crystal & symmetry & method & result \\
\hline
Sr-Rh-Ga compound SrRhGa₃ & P6₃/mmc & r2SCAN & closest Rh–Ga contact distance 2.51 angstrom; closest Sr–Ga contact distance 3.19 angstrom \\
Ba2Zn(BO3)2 & C2/m & r2SCAN & formation enthalpy -2.7 eV per atom \\
Nb-Ni-Pt compound Nb₂Ni₃Pt₄ & C2/m & r2SCAN & resistivity–mean free path product along the worst axis 24.6 ×10⁻¹⁶ Ω m² \\
C₈H₆O₄ & P1̄ & r²SCAN+rVV10 & me* (DOS) 7.5 m_e; 300 K effective density of conduction-band states NC 5.2e+20 cm^-3; gap to the next-higher conduction band 0.17 eV; mh 7.3 m_e; hole DOS effective mass 8.8 m_e; 300 K effective density of valence-band states NV 6.5e+20 cm^-3 \\